Sc2O3 (Pna21), (010) face
functional: r2SCAN
surface energy: 1.55 J/m²

half-Heusler HfCoBi
functional: r²SCAN with the gap of HSE06, with independent particles
365 nm k value of the film: 2.92
optical constant n of the film at a wavelength of 365 nm: 4.26

MgSb2Te2Se2 (R-3m), temperature: 300, bands: hse06, carriers: electrons, doping: 19
functional: perturbation theory (r²SCAN)
ε∞ (AMSET input): 15.7

NaAlSi5 (Cmc21)
functional: r²SCAN+rVV10
volumetric mass density: 2.25 g/cm3
energy relative to competing phases: 60 meV/atom
cohesive energy (E_coh): 4.14 eV atom⁻¹

Ti4N3 (Pm-3m)
functional: r2SCAN
volumetric mass density: 5.17 g/cm3
energy relative to competing phases: 108 meV/atom
cohesive energy (E_coh): 6.39 eV atom⁻¹
total density of states (TDOS) at EF: 0.61 per eV per atom

GeSiB5 (C2)
functional: r2SCAN
E_form: 0.01 eV atom⁻¹

TlYCdTe3 (Cmcm)
functional: r2SCAN
mean atomic volume: 33.8 Å^3/atom

matlockite-type CaHBr
functional: HSE06
calculated band gap: 5.20 eV